First-principles data

With GGA-PBEsol, we obtain for NbSb in P2₁3, No. 198 an electron-phonon coupling constant λ of 0.726 and an electrons' mean free path at 300 K of 1.842 nm.
With r²SCAN, we obtain for Ti₂NbC₂ in C2/c, No. 15 an electron-phonon coupling constant λ of 0.394 and an electrons' mean free path at 300 K of 5.650 nm.
With GGA-PBEsol, we obtain for Ca₃InN in Pm3̄m, No. 221 (remark: doubtful: two programs disagree under PBEsol) an electron-phonon coupling constant λ of 0.287.
With GGA-PBEsol, we obtain for Zr₆InSi in Pm3̄, No. 200 (remark: doubtful) an electron-phonon coupling constant λ of 1.008 and an electrons' mean free path at 300 K of 1.262 nm.